Simulation summary

Q: What does DFT-HSE06 give for Rb2PdF5 (P4/mmm)?
A: The density of electronic states g(E) within roughly 0.2 eV on either side of the Fermi level is 0.055 states/eV per atom.

Q: What does r2SCAN+SOC give for CaCd4Zn2 (I4/mmm)?
A: The density of electronic states g(E) within roughly 0.2 eV on either side of the Fermi level is 0.284 states/eV per atom.

Q: What does DFT-PBEsol give for Sr<sub>2</sub>PdGa<sub>3</sub> (No. 187)?
A: The density of electronic states g(E) within roughly 0.2 eV on either side of the Fermi level is 0.625 states/eV per atom, the G<sub>H</sub> is 25.52 GPa, the VRH Young's modulus is 65.32 GPa, the c<sub>11</sub> is 108.0 GPa, the c<sub>12</sub> is 45.48 GPa and the c<sub>13</sub> is 34.02 GPa.

Task: estimate the mBEEF result for HfTaB<sub>4</sub> (No. 47).
Answer: density of electronic states g(E) within roughly 0.2 eV on either side of the Fermi level 0.220 states/eV per atom

Q: What does rMS-RPBEl give for SbB<sub>3</sub>P<sub>2</sub>As<sub>2</sub> (No. 156) (on the lattice of AlB3P2As2)?
A: The density of electronic states g(E) within roughly 0.2 eV on either side of the Fermi level is 0.326 states/eV per atom.

Q: What does DFT-HSE06 give for ZrInAl2 (I-4m2)?
A: The density of electronic states g(E) within roughly 0.2 eV on either side of the Fermi level is 0.276 states/eV per atom, the mean Fermi velocity ⟨v<sub>F</sub>⟩ is 7.632 10⁵ m/s, the G<sub>H</sub> is 78.37 GPa, the VRH Young's modulus is 186.7 GPa, the c<sub>11</sub> is 180.2 GPa and the c<sub>12</sub> is 83.92 GPa.

Task: estimate the PBEsol+SOC result for CsCl-type CoSi (No. 221) (+1% uniaxial strain along [001], other dimensions held).
Answer: density of electronic states g(E) within roughly 0.2 eV on either side of the Fermi level 0.892 states/eV per atom, maximum site-projected spin moment 0.490 Bohr magnetons and maximum absolute local orbital moment 0.014 Bohr magnetons

Task: estimate the DFT-PBEsol result for Sn<sub>2</sub>CuIn (No. 123).
Answer: density of electronic states g(E) within roughly 0.2 eV on either side of the Fermi level 0.447 states/eV per atom, G<sub>H</sub> 6.60 GPa, VRH Young's modulus 19.14 GPa, c<sub>11</sub> 67.87 GPa, c<sub>12</sub> 63.52 GPa and c<sub>13</sub> 59.24 GPa

Task: estimate the BEEF-vdW result for FeIr<sub>7</sub> (No. 225) (at 15 GPa) (remark: not the ground state).
Answer: density of electronic states g(E) within roughly 0.2 eV on either side of the Fermi level 0.984 states/eV per atom, spin polarization near the Fermi level 19.80 % and maximum site-projected spin moment 2.944 Bohr magnetons

Task: estimate the r2SCAN+rVV10 result for Ru<sub>2</sub>C (No. 58).
Answer: density of electronic states g(E) within roughly 0.2 eV on either side of the Fermi level 0.950 states/eV per atom

Q: What does DFT-r2SCAN give for Ti<sub>2</sub>ZnN (No. 194) (+1.2% uniaxial strain along [1-100])?
A: The density of electronic states g(E) within roughly 0.2 eV on either side of the Fermi level is 0.468 states/eV per atom, the total energy per atom referenced to zero strain is 1.524 meV/atom and the uniaxial stress σ (positive in tension) is 3.346 GPa.

Q: What does HSE12 give for WNb<sub>2</sub>C<sub>3</sub> (No. 8)?
A: The density of electronic states g(E) within roughly 0.2 eV on either side of the Fermi level is 0.382 states/eV per atom.

Task: estimate the DFT-r2SCAN result for In4GeS3 (I4/mmm) (+1% uniaxial strain along [100]).
Answer: density of electronic states g(E) within roughly 0.2 eV on either side of the Fermi level 0.249 states/eV per atom, total energy per atom referenced to zero strain 0.489 meV/atom and uniaxial stress σ (positive in tension) 0.777 GPa

Task: estimate the LDA (VWN) result for Y<sub>2</sub>Co<sub>2</sub>RhGe (No. 12).
Answer: density of electronic states g(E) within roughly 0.2 eV on either side of the Fermi level 0.847 states/eV per atom

Q: What does vdW-DF-cx give for CoCu<sub>5</sub> (No. 65)?
A: The density of electronic states g(E) within roughly 0.2 eV on either side of the Fermi level is 0.851 states/eV per atom, the spin polarization near the Fermi level is -64.01 % and the maximum site-projected spin moment is 1.255 Bohr magnetons.

Q: What does DFT-HSE06 give for LaMnFePb<sub>2</sub> (No. 119) (remark: not the ground state)?
A: The density of electronic states g(E) within roughly 0.2 eV on either side of the Fermi level is 0.362 states/eV per atom, the spin polarization near the Fermi level is -30.73 % and the maximum site-projected spin moment is 4.409 Bohr magnetons.